{"compound": "non-crystalline Ga-Zn oxide of metal composition Ga:Zn = 2:1", "system": "O atom (bonded to 2 Ga and 1 Zn; 3.22 Å from the defect) at interstitial H (charge +1; as a hydroxyl; nearest metals Ga at 2.3 Å, Zn at 2.5 Å, Zn at 2.5 Å, Ga at 2.9 Å and Ga at 3.1 Å)", "method": "r2SCAN", "remark": "such values missed their lab check; a learned potential made the glass", "quadrupole coupling C_Q of ¹⁷O [MHz]": 5.67, "field-gradient asymmetry η": 0.70}
{"compound": "PtAl2", "space_group": "No. 225", "system": "scandium diffusion via vacancies, substitutional on the Al site, paired with an Al vacancy, chemical potentials limited by the elemental phases or spontaneous vacancy formation, competing compounds neglected", "method": "PBEsol on r2SCAN geometries", "remark": "the same calculation in r2SCAN missed its lab check; diffusion in real samples may be far faster", "activation energy of diffusion with equilibrium vacancies (Pt-rich) [eV]": 1.96, "activation energy of diffusion with equilibrium vacancies (Al-rich) [eV]": 3.26}
{"compound": "non-crystalline In-Zn oxide of metal composition In:Zn = 1:2", "system": "O atom (bonded to 2 In and 1 Zn; to 2 In and 2 Zn without the defect; 1.71 Å from the defect) at interstitial H (charge -1; as a hydroxyl; nearest metals Zn at 2.5 Å, Zn at 2.7 Å, In at 2.8 Å, Zn at 2.8 Å and In at 3.1 Å)", "method": "r2SCAN", "remark": "such values missed their lab check; a learned potential made the glass; it may ionize in a larger cell; metals trap two of the electrons, and in HSE06 such forms are almost never as stable as charge +1; includes a lasting rearrangement of the glass", "quadrupole coupling C_Q of ¹⁷O [MHz]": 1.72, "field-gradient asymmetry η": 0.52}
{"compound": "Ni at one outermost-plane N site of the N-terminated ε-TaN(10-11) slab", "method": "BEEF-vdW on rescaled rev-vdW-DF2 geometries", "remark": "the same calculation in rev-vdW-DF2 missed its lab check on pure metals", "substitution energy (Ni taken from ferromagnetic solid Ni, N returned to gaseous NH3 minus 3/2 H2) [eV]": 1.99, "segregation energy (from the like site 4.8 Å deep, negative if this site is favored) [eV]": -3.37}